r2SCAN + SOC run on triclinic C10H19NO6 (P1, no. 1) finished: hole-band spin splitting = 0.00 meV, spin splitting of the conduction band = 0.00 meV
r2SCAN + SOC run on triclinic C17H16F2O2 (P-1, no. 2) finished: hole-band spin splitting = 0.00 meV, valence-band spin-splitting strength α_v = 0.00 eV Å, spin splitting of the conduction band = 0.00 meV, spin-splitting parameter α of the conduction band = 0.00 eV Å
r2SCAN + SOC run on monoclinic Tl3Bi2InS6 (C2/m, no. 12) finished: hole-band spin splitting = 0.00 meV, valence-band spin-splitting strength α_v = 0.00 eV Å, spin splitting of the conduction band = 0.00 meV, spin-splitting parameter α of the conduction band = 0.00 eV Å
r2SCAN + SOC run on orthorhombic Ca2ScAlS5 (Cmc21, no. 36) finished: hole-band spin splitting = 0.00 meV, spin splitting of the conduction band = 0.00 meV
r2SCAN + SOC run on orthorhombic C3H10ClNO3 (P212121, no. 19) finished: hole-band spin splitting = 8 meV, valence-band spin-splitting strength α_v = 0.09 eV Å, spin splitting of the conduction band = 0.00 meV
r2SCAN + SOC run on C8H4N8 (P21) finished: hole-band spin splitting = 0.00 meV, spin splitting of the conduction band = 0.00 meV
r2SCAN + SOC run on monoclinic Mg2PSe (Cm, no. 8) finished: hole-band spin splitting = 0.00 meV, spin splitting of the conduction band = 0.00 meV
r2SCAN + SOC run on orthorhombic Rb2PdMoS4 (Fddd, no. 70) finished: hole-band spin splitting = 0.00 meV, valence-band spin-splitting strength α_v = 0.00 eV Å, spin splitting of the conduction band = 0.00 meV, spin-splitting parameter α of the conduction band = 0.00 eV Å
r2SCAN + SOC run on ThB4O8 (C2/c) finished: hole-band spin splitting = 0.00 meV, valence-band spin-splitting strength α_v = 0.00 eV Å, spin splitting of the conduction band = 0.00 meV, spin-splitting parameter α of the conduction band = 0.00 eV Å
r2SCAN + SOC run on C13H18BrNO2S (P-1) finished: hole-band spin splitting = 0.00 meV, valence-band spin-splitting strength α_v = 0.00 eV Å, spin splitting of the conduction band = 0.00 meV, spin-splitting parameter α of the conduction band = 0.00 eV Å
r2SCAN + SOC run on orthorhombic CsHg2AlSe4 (I222, no. 23) finished: hole-band spin splitting = 28 meV, valence-band spin-splitting strength α_v = 0.25 eV Å, spin splitting of the conduction band = 0.00 meV, spin-splitting parameter α of the conduction band = 0.11 eV Å
r2SCAN + SOC run on rhombohedral CuRhSe2 (R-3m, no. 166) finished: hole-band spin splitting = 0.00 meV, valence-band spin-splitting strength α_v = 0.00 eV Å, spin splitting of the conduction band = 0.00 meV, spin-splitting parameter α of the conduction band = 0.00 eV Å